Simulation summary

MoO2 adsorbed on Mo(110) already carrying 16.9 Si adatoms per square nanometre, A = 1.12 nm² by rev-vdW-DF2 (remark: this method missed its lab check on clean surfaces; an adsorbed state may be short-lived) → adsorption energy relative to that on the clean surface (positive = destabilized) 1.53 eV
CH3CHOH adsorbed on the Ru(0001) surface at an ethylbenzene precoverage of 1.3 nm⁻², 1.59 nm² cell, PhEt: ethylbenzene by optB88-vdW//rev-vdW-DF2 (remark: the same calculation in rev-vdW-DF2 missed its lab check on clean surfaces; the clean surface's cell may differ in width) → adsorption energy relative to that on the clean surface (positive = destabilized) 0.10 eV